First-principles data

| Compound | Symmetry | Theory | Result |
|---|---|---|---|
| AgCrZrS4 | Imma | r2SCAN | maximum spin moment within an atomic sphere 2.78 μ_B; energy change from the most favourable altermagnetic order to the most favourable competing order -30 meV per magnetic atom |
| Mg8Mn3O11 | R-3m | r²SCAN+U | shear modulus μ 110 GPa; Young's modulus E 270 GPa; Poisson coefficient 0.23; crystallographic density Dx 4.14 g/cm3; incompressibility K 164 GPa; universal anisotropy factor AU 0.17 |
| YHf2Pt2 | I4/mmm | r2SCAN | interband ε2 at 0.5 eV 28; interband ε2 at 0.75 eV 30; interband ε2 at 1 eV 27; interband ε2 at 1.25 eV 18; interband ε2 at 1.5 eV 18; interband ε2 at 2 eV 14 |
| CaMg2Ag4Zn | R-3m | r2SCAN | absorption cross section per unit volume of a small sphere in water from 400 to 700 nm 19 μm²/μm³; absorption cross section per unit volume of a small sphere in water from 700 to 1350 nm 2.2 μm²/μm³ |
| BaPd3P2 | C2/m | r2SCAN | mean Bader charge on barium atoms 1.32 e; mean Bader charge on palladium atoms -0.15 e; mean Bader charge on phosphorus atoms -0.43 e |
| LaSbS3 | P2_1/c | r²SCAN+rVV10 | linear pressure coefficient of Eg -62.4 meV/GPa; calculated ∂Eg/∂(ln V) 1.69 eV; calculated derivative of the smallest direct gap with respect to ln V 1.74 eV; incompressibility K 27.2 GPa |
| Ta2Se3 | C2/m | r2SCAN | formation energy from the elements -0.86 eV per atom |
| Cs2Hg2Te2S | C2/m | r²SCAN+rVV10 shifted to the HSE06 gap | refractive index along the b axis at 589 nm 2.79; refractive index at 589 nm normal to the ab plane 2.76; real part of the refractive index for E ∥ a at 589 nm 3.26 |
| Ag2Au3Zn3 | Immm | r2SCAN | silver 4d density of states at the Fermi energy per eV per silver atom 0.041; gold 5d density of states at the Fermi energy per eV per gold atom 0.075; zinc 3d density of states at the Fermi energy per eV per zinc atom 0.005 |
| C22H32N2NiO10 | P1 | r²SCAN+rVV10 | bulk modulus B 19 GPa |
| ZrTiCS | P6_3mc | r2SCAN | mean Bader charge on zirconium atoms 1.79 e; mean Bader charge on titanium atoms 1.66 e; mean Bader charge on carbon atoms -2.11 e; mean Bader charge on sulfur atoms -1.35 e |
| Sm2Cu2In | P4/mbm | r2SCAN | absorption cross section per unit volume of a small sphere in water from 400 to 700 nm 17 μm²/μm³; absorption cross section per unit volume of a small sphere in water from 700 to 1350 nm 6.7 μm²/μm³ |
| Mg5ZnIn2 | I4/mmm | r2SCAN | bulk modulus B 46 GPa |
| Zr4Cu3P8 | P-4m2 | r2SCAN | minimum copper–phosphorus bond distance d_min 2.30 Å; smallest phosphorus–phosphorus separation d_min 2.53 Å; minimum zirconium–phosphorus bond distance d_min 2.70 Å |
| Tl3Bi3PuS8 | R-3m | r²SCAN+rVV10 | cell volume per atom 28.1 Å³/atom |
| Pd5Cu7 | C2/m | r2SCAN | electronic DOS at the Fermi energy 0.35 per eV per atom |